DFT results

Calculations on InSe3 (space group P1) with rVV10 yield a CBM effective mass of 0.27 mₑ.

Calculations on Zn2GeSiN4 (space group #82) with r2SCAN yield a CBM effective mass of 0.26 mₑ.

With mBJ, we obtain for Al5AsSb4 (space group I-4) a CBM effective mass of 0.33 mₑ.

Calculations on vacancy-ordered double perovskite Cs2TeBr6 with PBEsol+SOC yield a CBM effective mass of 0.47 mₑ.

Calculations on RuCs2O2Cl4 (space group #139) with PBEsol (remark: doubtful) yield a CBM effective mass of 8.62 mₑ.

With LDA, we obtain for AlIn2ScN4 (space group #10) a CBM effective mass of 0.30 mₑ.

Calculations on Rb3K2AgO2Te (space group P-4m2) with PBEsol yield a CBM effective mass of 0.52 mₑ.

With PBEsol, we obtain for Cs2BaZn2Se3S (space group Cm) a CBM effective mass of 0.26 mₑ.

With LDA, we obtain for Rb2LiTeH (space group P4/mmm) a CBM effective mass of 0.48 mₑ.

With HSE06, we obtain for AuKGe2 (space group #123) a CBM effective mass of 0.42 mₑ.

Calculations on Mg2NaRbAs2 (space group #99) with HSE06 yield a CBM effective mass of 0.16 mₑ.

With r2SCAN+D3(BJ), we obtain for La4Ba3O9 (space group #155) a CBM effective mass of 0.64 mₑ.

With r2SCAN, we obtain for Sn2Mg2PAs3 (space group #5) a CBM effective mass of 0.11 mₑ.

Calculations on VAl2AsO8 (space group #216) with mBJ yield a CBM effective mass of 5.77 mₑ.

With r2SCAN+rVV10, we obtain for MoInO4 (space group Cmmm) (remark: doubtful) a CBM effective mass of 1.38 mₑ.

Calculations on ZnMg3STe3 (space group #25) with SCAN yield a CBM effective mass of 0.21 mₑ.

With r2SCAN, we obtain for AlPS4 (space group #82) a CBM effective mass of 0.84 mₑ.

With MS1, we obtain for Zn2BeMgS4 (space group #156) a CBM effective mass of 0.26 mₑ.

Calculations on ZnHg2Cd2S5 (space group #119) with PBEsol yield a CBM effective mass of 0.06 mₑ.

With r2SCAN, we obtain for KB2TaO6 (space group #148) a CBM effective mass of 1.06 mₑ.

Calculations on RhAlF6 (space group #148) with r2SCAN+SOC yield a CBM effective mass of 4.67 mₑ.

Calculations on Ag2SeI4 (space group I4/m) with WC yield a CBM effective mass of 0.52 mₑ.

With r2SCAN, we obtain for ordered Sr0.25Ca0.75S (space group #123) (remark: doubtful) a CBM effective mass of 0.42 mₑ.

With LMBJ, we obtain for MoBaO4 (space group #141) a CBM effective mass of 2.07 mₑ.